A sheet of SnMoS4 (+1.6% in-plane biaxial strain) was studied in HSE06, where its calculated band gap equals 0.30 eV. Within PBEsol, Pb2RuTaO6 (P4/mmm) ((110) in-plane biaxial strain of -2%) is found to have a magnetic moment of 0.09 μB/atom. Within PBEsol, AgAlGeS4 (I-4) (+2% uniaxial strain parallel to [001]) is found to have an onset of strong absorption (10 per μm) of 2.402 eV, a reflectance at 589 nm of 26.20 %, a refractive index at 589 nm of 3.097, an extinction coefficient at 589 nm of 0.025, a refractive index at 193 nm of 2.239 and an extinction coefficient at 193 nm of 1.783. TiGaCl6 (R-3) was studied in PBEsol, where its density of states within about 0.2 eV of the Fermi level equals 0.320 states/eV per atom, its shear modulus (Hill average) equals 25.21 GPa, its Young's modulus (Hill average) equals 59.02 GPa, its elastic constant C11 equals 54.57 GPa, its elastic constant C12 equals 5.30 GPa and its elastic constant C13 equals 20.90 GPa. Co2Al2Cu (R3m) was studied in r²SCAN (remark: doubtful), where its volume equals 12.3 Å³/atom. ordered SrS0.25Se0.75 (P4/mmm) was studied in HSE06, where its formation energy equals -2.27 eV/atom. Within HSE12s, Au2GaSn2 (Cmc2_1) (-1.2% uniaxial strain parallel to [010]) is found to have a volume of 24.2 Å³/atom. Within EAM (force field), Ti2CuAl2 (R3m) (-1% uniaxial strain parallel to [0001]) is found to have an energy relative to the unstrained cell of 0.535 meV/atom and a uniaxial stress, positive in tension of -1.056 GPa. W2RuPt9 (P4/mmm) was studied in r²SCAN, where its density of states within about 0.4 eV of the Fermi level equals 1.110 states/eV per atom, its shear modulus (Hill average) equals 101.4 GPa, its Young's modulus (Hill average) equals 272.0 GPa, its elastic constant C11 equals 381.6 GPa, its elastic constant C12 equals 238.9 GPa and its elastic constant C13 equals 239.9 GPa. AuSbO2 (R-3m) ((0001) in-plane biaxial strain of -1%) was studied in HSE06, where its volume equals 17.0 Å³/atom. La3ZnN (P4/mmm) was studied in PBEsol, where its bulk modulus equals 62 GPa. Al5InSb2As4 (P3m1) was studied in r²SCAN, where its formation energy equals -0.44 eV/atom.